Within GGA-PBEsol, the (11-20) surface of VTi3C3N in R3m (4.5 Å film) is found to have a surface formation energy of 3.72 J m⁻².
Within HSE, the (11-20) surface plane of rhombohedral Ga3InPAs3 in R3m (t_film = 10.1 Å) is found to have an electron affinity χ of 3.95 eV.
Within HISS, a thin film exposing the (100) face of Al2Ga2Mn3 (approximately 8 Å thick, indexed in the unit cell of the ordered structure) is found to have a DOS near E_F (about ±0.2 eV) of 0.389 states/eV per atom, a spin polarisation of the electronic states near the Fermi level of -25.89 % and a largest on-site spin moment of 4.025 μB.
Within HSE, the Ta_{Zr} defect (4-fold site) in orthorhombic GaZr4C2 in Cmcm (substituted fraction x = 1/24) is found to have a DOS near E_F (about ±0.4 eV) of 0.372 states/eV per atom.
Within GGA-PBEsol, PuIn in P4/mmm (remark: doubtful) is found to have a formation enthalpy of -0.38 eV per atom.
A neutral Al-on-Ga antisite (site 3 of 4) in Ga4Al4P7As in R3m (48-atom cell) was studied in LDA, where its calculated maximum bandgap in the neighbourhood of the Fermi energy equals 1.044 eV and its calculated occupied-unoccupied gap equals 1.044 eV.
Within HSE, the Ge_{Rh} (q = 0) defect in monoclinic RhCaGe2 in C2/m (relative to the pure elements, supercell of 32 atoms) (remark: doubtful: it includes the strain energy of another functional's geometry) is found to have a formation energy E_f of 1.29 eV.
The V_{O} (q = 0) defect (next to 1 In) in tetragonal InBa2O3Br in P4/nmm (28 atoms/cell) was studied in HSE, where its greatest distance moved by any host atom equals 0.363 Å.
Within r²SCAN, the Sc_{Ti} defect in orthorhombic NbTa4TiC6 in Pmm2 (substituted fraction x = 1/4) is found to have a DOS near E_F (about ±0.4 eV) of 0.301 states/eV per atom.
Within r2SCAN+SOC, the (001) surface of SrCaInN in Cmcm (9.9 Å film) (remark: doubtful: it includes the strain energy of another functional's geometry) is found to have a surface formation energy of 0.67 J m⁻².
Within SCAN, Mg4PdPtH8 in Cmmm is found to have a DOS near E_F (about ±0.4 eV) of 0.089 states/eV per atom.
Within HSE12, the (110) surface plane of orthorhombic Bi3AgO4Br2 in Amm2 (t_film = 5.9 Å) is found to have a calculated direct gap E_g,dir of 3.500 eV.
Within r²SCAN, the (110) surface plane of tetragonal Zn4ScLa3 in P4/mmm (t_film = 12.3 Å) is found to have an average nearest-neighbor distance of 3.008 Å, a separation of the film's two opposite outermost atomic planes of 10.51 Å and a shortest interatomic contact of 2.756 Å.
Ta substituting for Zr in Ba3Zr2PbO9 in P-3m1 (1 in 6) was studied in r2SCAN+rVV10, where its substitution energy E_sub equals 1.85 eV.
The (010) surface plane of orthorhombic InBiO3 in Pna2_1 (t_film = 8.4 Å) was studied in HSE, where its surface formation energy equals 0.82 J m⁻².
Within HSE06@PBE, the (11-20) surface plane of rhombohedral KO3Br in R3m (t_film = 5.9 Å) is found to have a calculated energy gap of 6.06 eV.
Within r²SCAN, the (010) surface plane of orthorhombic CuPt2Co2 in Imm2 (t_film = 3.6 Å) is found to have a work function φ of 4.83 eV.
Within GGA-PBEsol, the (110) surface of Hf4RuZn3 in P4/mmm (11.5 Å film) is found to have a surface formation energy of 1.98 J m⁻².
triclinic Pt3Pd3Y2Si in P1 was studied in r²SCAN, where its V/N equals 17.6 Å³/atom.
Within r2SCAN+D3(BJ), the Bi_{Te} defect (site 1 of 2) in rhombohedral In4Te2SeS in R3m (substituted fraction x = 1/8) (remark: doubtful: the moment doesn't fit the electron count, so bands are partly filled on this k-mesh) is found to have a calculated maximum bandgap in the neighbourhood of the Fermi energy of 0.224 eV and a calculated occupied-unoccupied gap of 0.000 eV.
Within HSE, the (110) surface plane of tetragonal Na3BrI2 in I4/mmm (t_film = 6.3 Å) is found to have a surface formation energy of 0.09 J m⁻².
monoclinic Sn3RhCa3 in C2/m was studied in HSE, where its DOS near E_F (about ±0.4 eV) equals 0.347 states/eV per atom.
A neutral S vacancy in Hg6S2Se3Te in P-4m2 (24-atom cell, from the pure elements) was studied in TM (remark: doubtful: it includes the strain energy of another functional's geometry), where its formation energy E_f equals 0.85 eV.
Within GGA-PBEsol, the (110) surface of BaYIn2 in P4/mmm (5.5 Å film) is found to have a work function φ of 2.94 eV.
Within r²SCAN, the Zr_{Ti} defect in triclinic Pd5Ti2 in P-1 (substituted fraction x = 1/8) is found to have a DOS near E_F (about ±0.4 eV) of 0.662 states/eV per atom.
Mg3Cd5Te8 in Pm was studied in DSH, where its calculated maximum bandgap in the neighbourhood of the Fermi energy equals 2.336 eV and its calculated occupied-unoccupied gap equals 2.336 eV.
A neutral Rh-on-Ru antisite (site 11 of 11) in Ru15Rh in Amm2 (48-atom cell, Ru-rich) was studied in r²SCAN, where its formation energy E_f equals 0.10 eV.
Within r²SCAN, the V_{Se} (q = 0) defect (site 1 of 2) in rhombohedral La8GeSe4S3 in R-3m (32 atoms/cell) is found to have a DOS near E_F (about ±0.4 eV) of 0.534 states/eV per atom.
A thin film exposing the (001) face of Pt2Fe3 (approximately 9 Å thick, {100} in cubic notation) was studied in LDA, where its calculated energy gap equals 0.00 eV.
Within HSE, the Ti_{Hf} (q = 0) defect in a sheet of TiHfSSe3 (36 atoms/cell) is found to have a calculated maximum bandgap in the neighbourhood of the Fermi energy of 0.684 eV and a calculated occupied-unoccupied gap of 0.684 eV.
tetragonal Cd4ZnSe4S in I-4 was studied in PET-MAD-S 1.6 (machine-learned potential), where its B_0 equals 53 GPa.
The B_{In} defect in zinc-blende InP (substituted fraction x = 1/16) was studied in MACE-MPA-0 (machine-learned potential), where its substitution energy E_sub equals 1.73 eV.